DFT results

Within DFT (PBE), a (001)-oriented surface of RuTiSi (Pnma, no. 62) (10.9 Å film) is found to have a work function Φ of 3.62 eV.